Calculated properties

Cu2AlBiO6 in R3, #146 by OFR2 (remark: doubtful: it includes the strain energy of another functional's geometry) -> formation energy -1.23 eV per atom